DFT results

Si-I, (C(i) + F(i)) complex, net spin 1 μB at charge 0 and 0 μB at charge -1; r²SCAN (remark: such values missed their lab check); reorganisation energy λ for q = 0, starting at the q = -1 equilibrium geometry 0.08 eV; mean number of phonons emitted (Huang–Rhys factor) on relaxing in charge state 0 from the charge -1 geometry 2.4; effective vibrational energy ħΩ of the charge 0 state along the 0/-1 configuration coordinate 34 meV; reorganisation energy λ for q = -1, starting at the q = 0 equilibrium geometry 0.08 eV; mean number of phonons emitted (Huang–Rhys factor) on relaxing in charge state -1 from the charge 0 geometry 2.3; effective vibrational energy ħΩ of the charge -1 state along the 0/-1 configuration coordinate 35 meV
wurtzite AlN (space group P63mc), P on Al's site, net spin 0 μB at charge 0 and 1 μB at charge -1; DD-r²SCAN (remark: one charge is never the lowest (negative U); such values missed their lab check); reorganisation energy λ for q = 0, starting at the q = -1 equilibrium geometry 2.06 eV; mean number of phonons emitted (Huang–Rhys factor) on relaxing in charge state 0 from the charge -1 geometry 31; effective vibrational energy ħΩ of the charge 0 state along the 0/-1 configuration coordinate 63 meV; reorganisation energy λ for q = -1, starting at the q = 0 equilibrium geometry 1.72 eV; mean number of phonons emitted (Huang–Rhys factor) on relaxing in charge state -1 from the charge 0 geometry 41; effective vibrational energy ħΩ of the charge -1 state along the 0/-1 configuration coordinate 38 meV